Calculated properties

| Crystal | Symmetry | Theory | Remark | Energy of mixing from SrMg2N2 and CaMg2N2 in the P-3m1 structure [meV/atom] |
|---|---|---|---|---|
| Ca2 Mg6 N6 Sr1 | P3̄1m, No. 162 | HSE06 hybrid DFT | doubtful: it includes the strain energy of another functional's geometry | 8.604 |